First-principles data

monoclinic HfNbCoSi2 (C2/m) by r2SCAN -> elastic constant (C44) 131 GPa, elastic constant (C55) 121 GPa, elastic constant (C66) 130 GPa, elastic constant (C15) 8.2 GPa, elastic constant (C25) -1.1 GPa, elastic constant (C35) 8.3 GPa
trigonal Sr6RhCu (P-31c) by r2SCAN -> electrons per atom (filled shells, Rh 4d) 9.2, band centre from the Fermi level (filled shells, Rh 4d) -1.77 eV, electrons per atom (filled shells, Cu 3d) 9.9, band centre from the Fermi level (filled shells, Cu 3d) -2.95 eV
hexagonal Nb2V3Rh (P6_3/mmc) by r2SCAN (remark: metallic, and in good metals electrons carry most of the heat) -> bulk over shear modulus 2.62, longitudinal sound speed 6.34 km/s, transverse sound speed 3.19 km/s, mean sound speed 3.58 km/s, Debye temperature 430 K, minimum lattice thermal conductivity 1.2 W/(m K)
tetragonal SrIrPdAl2 (P4/nmm) by r2SCAN -> quadrupole coupling size (Pd) 134 MHz, highest NQR line (Pd) 40.2 MHz
trigonal TiVGaC (P-3m1) by r2SCAN -> interband ε2 (0.5 eV) 50, interband ε2 (0.75 eV) 38, interband ε2 (1 eV) 27, interband ε2 (1.25 eV) 25, interband ε2 (1.5 eV) 22, interband ε2 (2 eV) 23
rhombohedral chromic oxide (Cr2O3) (R-3) by r2SCAN+U -> nearest neighbours (Cr–O) 1.98 Å
monoclinic ZrAu3Zn (C2/m) by r2SCAN -> electrons per atom (filled shells, Zr 4d) 3.3, band centre from the Fermi level (filled shells, Zr 4d) -3.01 eV, electrons per atom (filled shells, Au 5d) 9.6, band centre from the Fermi level (filled shells, Au 5d) -5.23 eV, electrons per atom (filled shells, Zn 3d) 10, band centre from the Fermi level (filled shells, Zn 3d) -7.73 eV
TlIO2F2 (Pca21) by r2SCAN -> mean Bader basin volume (Tl) 29.7 Å³, mean Bader basin volume (I) 15.9 Å³, mean Bader basin volume (O) 17.5 Å³, mean Bader basin volume (F) 15.9 Å³
tetragonal V5Ru4Ir (P4/mmm) by r2SCAN -> mean Bader basin volume (V) 9.3 Å³, mean Bader basin volume (Ru) 17.3 Å³, mean Bader basin volume (Ir) 19.7 Å³
BaIn2O4 (P21/c) by r2SCAN -> distance to the next valence band 0.00 eV
tetragonal FeRh4Ir4 (I4/mmm) by r2SCAN -> sizes of spin moments (with spin-orbit coupling, Fe) 3.11 μB, sizes of spin moments (with spin-orbit coupling, Ir) 0.16 μB, net spin moment (with spin-orbit coupling) 2.16 μB per formula unit
hexagonal HfPtAl (P-62c) by r2SCAN -> colour CIELAB (L*) 79, colour CIELAB (a*) -1, colour CIELAB (b*) 0.00, colour CIELAB (C*) 1